compound; symmetry; case; theory; result
AgLaCoAl2; P4/mmm, #123; -; r²SCAN; density of states within about 0.2 eV of the Fermi energy 0.572 states/eV per atom
Sc2NbAlC; P4/mmm, #123; on the lattice of Sc2ZrAlC; r2SCAN+SOC; density of states within about 0.2 eV of the Fermi energy 0.539 states/eV per atom
CrB-type YGe; Cmcm, #63; +0.8% biaxial strain in the (001) plane; WC; "density of states within about 0.2 eV of the Fermi energy 0.506 states/eV per atom; average v_F 4.533 10⁵ m/s"
BaGa2; I41/amd, #141; -; HSE; density of states within about 0.2 eV of the Fermi energy 0.806 states/eV per atom